{"compound": "α-gallium nitride", "system": "nearest-neighbor Al_Ga–N_i pair, charge +2, spin 1/2, about C1 symmetry, nucleus: Ga with 4 N at 1.92 to 1.97 Å, 5.36 Å from the atom with the most spin", "method": "r²SCAN on HSE06 geometries", "remark": "the isotropic part lacks core polarization; in a test radical the isotropic part was over 25% off the all-electron value", "gallium-69 contact hyperfine constant [MHz]": 9.51, "axial hyperfine coupling constant b of ⁶⁹Ga (with A∥ = a + 2b) [MHz]": 0.95}
{"compound": "β-Ga2O3", "space_group": "C2/m", "system": "C on O's site next to N on O's site, charge 0, spin 1/2, on the O site with 3 Ga at a mean 1.87 Å and the O site with 3 Ga at a mean 1.87 Å, about Cs symmetry, nucleus: Ga with 3 O at 1.83 to 1.86 Å and 1 C at 2.05 Å, 2.05 Å from the atom with the most spin, mean of 2 alike", "method": "r²SCAN on HSE06 geometries", "remark": "this charge is never the stable one; the isotropic part lacks core polarization; in a test radical the isotropic part was over 25% off the all-electron value", "gallium-69 contact hyperfine constant [MHz]": 394, "axial hyperfine coupling constant b of ⁶⁹Ga (with A∥ = a + 2b) [MHz]": 34.2}